{"compound": "Sn2GeSiO8", "space_group": "P-1", "method": "SevenNet-l3i5+D3(BJ) (machine-learned potential)", "arithmetic mean of the Voigt and Reuss shear moduli [GPa]": 115.2, "aggregate Young's modulus Y (VRH) [GPa]": 290.4, "highest Γ-point phonon frequency of the simulation cell [1/cm]": 798.3, "ΔE_mix vs. C2/m Ge3SiO8 and C2/m Sn3SiO8 [meV/atom]": 15.00}
{"compound": "monoclinic GaAl5As5P", "space_group": "Cm, no. 8", "method": "PET-OMat-S (machine-learned potential)", "arithmetic mean of the Voigt and Reuss shear moduli [GPa]": 19.28, "aggregate Young's modulus Y (VRH) [GPa]": 53.29, "highest Γ-point phonon frequency of the simulation cell [1/cm]": 320.7, "ΔE_mix vs. C2/m GaAl5As6 and C2/m GaAl5P6 [meV/atom]": 0.557}
{"compound": "Pb2SSe", "space_group": "Pmn21", "method": "DFT-PBEsol", "arithmetic mean of the Voigt and Reuss shear moduli [GPa]": 27.34, "aggregate Young's modulus Y (VRH) [GPa]": 70.03, "ν_VRH": 0.281, "longitudinal sound velocity vl (polycrystalline) [km/s]": 3.332, "S-wave velocity of the polycrystalline material [km/s]": 1.839, "θD from elastic constants [K]": 203.4}
{"compound": "trigonal Ge11Si", "space_group": "P3m1, no. 156", "method": "DFT-PBEsol", "arithmetic mean of the Voigt and Reuss shear moduli [GPa]": 49.59, "aggregate Young's modulus Y (VRH) [GPa]": 120.4, "stiffness matrix element C11 [GPa]": 142.6, "stiffness matrix element C12 [GPa]": 36.66, "stiffness matrix element C13 [GPa]": 30.24}